Calculated properties

1. RbMgAuS₂ (Cmme): r²SCAN+rVV10 average QTAIM atomic volume of Rb 28.0 Å³, average QTAIM atomic volume of Mg 6.0 Å³, average QTAIM atomic volume of Au 26.4 Å³, average QTAIM atomic volume of S 32.4 Å³
2. Ba₂AgIn₂ (C2/m): DFT (r2SCAN) electron occupation of the 5p subshell per barium atom 6.0, barium 5p band centre (filled states only, Fermi level at zero) -14.02 eV, electron occupation of the 4d subshell per silver atom 9.8, silver 4d band centre (filled states only, Fermi level at zero) -4.67 eV, electron occupation of the 5s subshell per indium atom 1.5, indium 5s band centre (filled states only, Fermi level at zero) -5.18 eV